DFT results

## MgO₂V in C2/m, #12, -1% uniaxial strain along [100]
HSE06 results
distance from Mg to its farthest first-shell neighbor: 2.103 Å
mean strain normal to the load axis: 0.214 %